DFT results

| crystal | symmetry | theory | result |
|---|---|---|---|
| gallium antimonate (GaSbO₄) | Pnc2 | DFT-HSE06 | computed direct band gap 3.147 eV |
| C₃SiTaZr₅ | P3m1 | DFT-r2SCAN | optical reflectivity at a wavelength of 589 nm 52.76 %; real part of the complex refractive index at 589 nm 3.241; k (589 nm) 3.075; real part of the complex refractive index at 193 nm 1.577; k (193 nm) 1.898 |